Computed values

RbAc6P5Te2 (P63/mmc, #194), (0001) surface by DFT-r2SCAN (remark: may be polar) => surface energy 0.87 J/m²
In4Te3 (Pnnm, #58) by r2SCAN+rVV10 => mean surface energy of the equilibrium shape 0.44 J/m², share of the equilibrium shape on its main form of face 23 %, flatness of the equilibrium shape 1.04, elongation of the equilibrium shape 1.31, sphericity of the equilibrium shape 0.94, formation energy of a 5 nm particle -0.265 eV per atom
Cu24Ge7Sb (Imm2) by DFT-r2SCAN => density 8.85 g/cm³, energy above competing phases 31 meV/atom, cohesive energy 3.82 eV/atom, states at Fermi level 0.25 per eV per atom
B5AsP4 (C2221, #20) by r2SCAN+rVV10 => shear modulus 166 GPa, Young's modulus 374 GPa
Na3BaMo4O12 (Im-3, #204) by DFT-r2SCAN (remark: the magnetic order is undecided) => net moment 0.04 μB per atom
Zn2SnGeN4 (Pmn21, #31), C incorporated on the N sublattice (CN) by the study of a defect (r2SCAN, against HSE06's band edges) => defect's formation energy in mid-gap, under the growth that favours it 3.00 eV
SrFeO4 (P21/c) by r2SCAN+U => density 4.06 g/cm³, energy above competing phases 185 meV/atom
NaAgAl2(CO3)2(OH)4 (C2/m, #12) by QSGW => calculated band gap 8.02 eV
CaNiO3 (P6322) by r2SCAN+U => shear modulus 58 GPa, Young's modulus 151 GPa
Ni3Au2Al4 (I4/mmm, #139) by DFT-r2SCAN => net moment 0.00 μB per atom
Fe2Ga (P6222, #180), (0001) surface by DFT-r2SCAN => surface energy 1.59 J/m²
(S12)(CO2) (R-3m, #166) by r2SCAN+rVV10 => density 1.92 g/cm³, energy above competing phases 24 meV/atom, cohesive energy 3.61 eV/atom